Simulation summary

| Compound | Symmetry | Functional | Result |
|---|---|---|---|
| KCeCu₂F₈ | I422, No. 97 | r²SCAN+U | Cu quadrupolar coupling magnitude 64.0 MHz; highest zero-field quadrupole resonance frequency of the Cu nuclei 32.0 MHz; EFG tensor eigenvalue Vzz for F 9.08 ×10²¹ V/m²; (Vxx − Vyy)/Vzz at the F site 0.28 |
| RbNaTlSb | R3m, No. 160 | r²SCAN+rVV10 | Sb quadrupolar coupling magnitude 66.1 MHz; highest zero-field quadrupole resonance frequency of the Sb nuclei 19.8 MHz |
| Cs₂Mg₂S₃ | C2/m, No. 12 | r²SCAN+rVV10 | Mg quadrupolar coupling magnitude 4.41 MHz; highest zero-field quadrupole resonance frequency of the Mg nuclei 1.18 MHz |
| LaZn2AsN | Cmcm | r²SCAN | Zn quadrupolar coupling magnitude 20.0 MHz; highest zero-field quadrupole resonance frequency of the Zn nuclei 5.97 MHz; EFG tensor eigenvalue Vzz for As -17.7 ×10²¹ V/m²; (Vxx − Vyy)/Vzz at the As site 0.94; As quadrupolar coupling magnitude 133 MHz; highest zero-field quadrupole resonance frequency of the As nuclei 75.8 MHz |
| KVS₃ | P2₁/m, No. 11 | r²SCAN+rVV10 | V quadrupolar coupling magnitude 1.73 MHz; highest zero-field quadrupole resonance frequency of the V nuclei 0.332 MHz |
| C₉H₅ClFNO₂S | P2₁/c, No. 14 | r²SCAN+rVV10 | S quadrupolar coupling magnitude 11.5 MHz; highest zero-field quadrupole resonance frequency of the S nuclei 5.77 MHz; EFG tensor eigenvalue Vzz for Cl 32.9 ×10²¹ V/m²; (Vxx − Vyy)/Vzz at the Cl site 0.11; Cl quadrupolar coupling magnitude 65.1 MHz; highest zero-field quadrupole resonance frequency of the Cl nuclei 32.6 MHz |
| BaMgSnTe₃ | P2₁/m, No. 11 | r²SCAN+rVV10 | Mg quadrupolar coupling magnitude 3.32 MHz; highest zero-field quadrupole resonance frequency of the Mg nuclei 0.917 MHz; EFG tensor eigenvalue Vzz for Sn -8.01 ×10²¹ V/m²; (Vxx − Vyy)/Vzz at the Sn site 0.20 |
| Ba₂CaAu₄Ga₃ | P4̄m2, No. 115 | r²SCAN | Ca quadrupolar coupling magnitude 2.70 MHz; highest zero-field quadrupole resonance frequency of the Ca nuclei 0.580 MHz |